{"compound": "beryllium lanthanum chromium sulfide (BeLa3CrS7)", "space_group": "P63, no. 173", "system": "neutral vacant sulfur site (site 1 of 3), 24-atom simulation cell, with respect to the elemental phases", "method": "GAM", "remark": "not the ground state", "formation energy [eV]": 2.02}